Computed values

HSE06 hybrid DFT predicts that a (100)-oriented BiSnBS4 surface (P21) (top layer a half-occupied layer of S, then B, from the bulk band edges) has an electron affinity of 3.99 eV.

HSE06 hybrid DFT gives the F_O-V_O associate in alpha-quartz SiO2 (remark: shallow levels aren't counted) a lowest stable charge of -1 e.

r²SCAN+rVV10 with HSE06 band edges gives cerium replacing bismuth in Bi3B5O12 (Pnma) (8d (0.01, 0.51, 0.6), at the defect's most favourable chemical potentials) a formation energy with Fermi level at valence band top (charge +1) of -1.33 eV, a formation energy with Fermi level at valence band top (charge 0) of 0.75 eV and a formation energy with Fermi level at valence band top (charge -1) of 4.95 eV.

r2SCAN meta-GGA predicts that a (101)-oriented Y2FeGa8 surface (P4/mmm) (top layer Ga, then Y) has a work function of 3.59 eV.

DD-RSH-CAM predicts that K_Ba in Ba2HfO4 (I4/mmm) has a transition level above valence band (+1/0) of 1.30 eV, a transition level below conduction band (+1/0) of 4.79 eV, a transition level above valence band (0/-1) of 1.74 eV and a transition level below conduction band (0/-1) of 4.35 eV.

r2SCAN meta-GGA predicts that a (0001)-oriented CsC8 surface (P6222) (top layer a half-occupied layer of Cs, then 8 C) has a surface energy of 0.25 J/m².

r²SCAN+rVV10 gives a (100)-oriented As2Se2S surface (C2/m) (top layer Se, then As, from the bulk band edges) an ionization energy of 5.31 eV.

r²SCAN+U predicts that a (100)-oriented AlWO4 surface (Cmmm) (top layer O, then AlWO2) has an outer atoms move out from slab middle (O) of 0.12 Å.

HSE06 hybrid DFT gives interstitial Zr in Hf3ZrO8 (P-1) a transition level above valence band (+4/+3) of 3.03 eV, a transition level below conduction band (+4/+3) of 2.48 eV, a transition level above valence band (+3/+2) of 3.66 eV, a transition level below conduction band (+3/+2) of 1.85 eV, a transition level above valence band (+2/+1) of 4.12 eV and a transition level below conduction band (+2/+1) of 1.39 eV.

r²SCAN+rVV10 predicts that a random mixed crystal of ZnxCd1−xTe (x = 0.625) (P63mc) has a mean nearest neighbour distances (Zn–Te) of 2.65 Å and a mean nearest neighbour distances (Cd–Te) of 2.80 Å.

r2SCAN meta-GGA gives a random mixed crystal of Cu2HgGe0.467Sn0.533S4 (I-42m) a mean nearest neighbour distances (Ge–S) of 2.27 Å and a mean nearest neighbour distances (Sn–S) of 2.43 Å.

DD-RSH-CAM predicts that V_F in LiSbF6 (R-3) has a transition level above valence band (+1/0) of 8.27 eV, a transition level below conduction band (+1/0) of 4.37 eV, a transition level above valence band (0/-1) of 9.43 eV and a transition level below conduction band (0/-1) of 3.20 eV.